tetragonal SnGe₂Si₅ in P4̄2m, +2% uniaxial strain along [001] by LAK -> energy relative to the unstrained cell 3.320 meV/atom, uniaxial stress, positive in tension 2.343 GPa
Cs3TeO4F in P-43m, -1.5% biaxial strain in the (111) plane by SevenNet-l3i5+D3(BJ) (machine-learned potential) -> energy relative to the unstrained cell 1.665 meV/atom, mean in-plane stress, positive in tension -0.691 GPa
trigonal Sn₂Ge₅Si in P3m1, +3% uniaxial strain along [0001] by AM05 -> energy relative to the unstrained cell 8.385 meV/atom, uniaxial stress, positive in tension 3.244 GPa
phi-AgIn₂, -1% biaxial strain in the (001) plane by r2SCAN (remark: doubtful: the k-mesh, or the interpolation on it, may be too coarse) -> energy relative to the unstrained cell 1.518 meV/atom
trigonal RbPtO₆Cl in P312, +1% uniaxial strain along [0001], other dimensions held by r2SCAN -> energy relative to the unstrained cell 0.312 meV/atom, uniaxial stress, positive in tension 0.664 GPa
rock-salt lead(II) telluride, +2.25% uniaxial strain along [110] by PBEsol -> energy relative to the unstrained cell 2.503 meV/atom, uniaxial stress, positive in tension 1.072 GPa
triclinic BeAl₂Te₃Se in P1, -3% uniaxial strain along [100] by LDA -> energy relative to the unstrained cell 3.101 meV/atom, uniaxial stress, positive in tension -1.202 GPa
NaSbSe2 in R-3m, +1.5% biaxial strain in the (11-20) plane, other dimensions held by PBEsol+D3(BJ) -> energy relative to the unstrained cell 3.485 meV/atom, mean in-plane stress, positive in tension 1.451 GPa